DFT results

melt-quenched amorphous Ge0.41Te0.3Se0.29 by r2SCAN with HSE06's shift (remark: a learned potential made the glass; this method failed a lab check: Tauc gap, between like materials) → calculated Tauc gap 0.523 eV
melt-quenched amorphous Y0.58Ta0.42O1.92 by r2SCAN with HSE06's shift (remark: a learned potential made the glass) → calculated Tauc gap 5.06 eV, refractive index at 633 nm 2.042
amorphous Zr37La31Al25Nb7 oxide by r2SCAN with HSE06's shift (remark: a learned potential made the glass) → calculated Tauc gap 4.87 eV, refractive index at 633 nm 2.033
melt-quenched amorphous Y0.49Hf0.28Ta0.23O1.87 by r2SCAN with HSE06's shift (remark: a learned potential made the glass) → calculated Tauc gap 5.11 eV, refractive index at 633 nm 2.043
melt-quenched amorphous Al0.43Na0.29Si0.28O1.35 by r2SCAN with HSE06's shift (remark: a learned potential made the glass) → calculated Tauc gap 5.70 eV, refractive index at 633 nm 1.534
melt-quenched amorphous Ti0.77Nb0.23O2.115 by r2SCAN with HSE06's shift (remark: a learned potential made the glass) → calculated Tauc gap 4.01 eV, refractive index at 633 nm 2.370
melt-quenched amorphous SiBYOxNy (Si:B:Y = 71:24:5, O:N = 37:63) by r2SCAN with HSE06's shift (remark: a learned potential made the glass) → calculated Tauc gap 4.70 eV, refractive index at 633 nm 1.800
melt-quenched amorphous AlSiOxNy (Al:Si = 89:11, O:N = 71:29) by r2SCAN with HSE06's shift (remark: a learned potential made the glass) → calculated Tauc gap 4.83 eV, refractive index at 633 nm 1.794
melt-quenched amorphous Zr0.68Al0.17Si0.15O1.915 by r2SCAN with HSE06's shift (remark: a learned potential made the glass) → calculated Tauc gap 5.23 eV, refractive index at 633 nm 2.042
melt-quenched amorphous Si0.57Ca0.17B0.14Mg0.12O1.64 by r2SCAN with HSE06's shift (remark: a learned potential made the glass) → calculated Tauc gap 6.79 eV, refractive index at 633 nm 1.554
melt-quenched amorphous Hf0.76Si0.24O2 by r2SCAN with HSE06's shift (remark: a learned potential made the glass) → calculated Tauc gap 5.71 eV, refractive index at 633 nm 1.950
amorphous Hf63Mg22Al15 oxide by r2SCAN with HSE06's shift (remark: a learned potential made the glass) → calculated Tauc gap 5.70 eV, refractive index at 633 nm 1.992
melt-quenched amorphous Nb0.61Si0.39O2.305 by r2SCAN with HSE06's shift (remark: a learned potential made the glass) → calculated Tauc gap 4.47 eV, refractive index at 633 nm 1.859
melt-quenched amorphous In0.82W0.18O1.77 by r2SCAN with HSE06's shift (remark: a learned potential made the glass) → calculated Tauc gap 3.21 eV, refractive index at 633 nm 2.127
melt-quenched amorphous Al0.75Hf0.15Sr0.1O1.525 by r2SCAN with HSE06's shift (remark: a learned potential made the glass) → calculated Tauc gap 5.73 eV, refractive index at 633 nm 1.740
melt-quenched amorphous SiAlOxNy (Si:Al = 78:22, O:N = 79:21) by r2SCAN with HSE06's shift (remark: a learned potential made the glass) → calculated Tauc gap 5.76 eV, refractive index at 633 nm 1.624